- single Ru adatom on the Mo(110) surface alloy with 25 at.% Ni in the outermost layer: r2SCAN+rVV10 (remark: the program warned about an electronic state; the added element's arrangement is assumed) distance to the nearest Mo atom (at the easiest hop's saddle) 2.25 Å, height above the clean surface's outermost atom (at the easiest hop's saddle) 1.77 Å, Bader charge (at the easiest hop's saddle) -0.51 e, magnitude of its Hirshfeld spin moment (at the easiest hop's saddle) 0.44 μB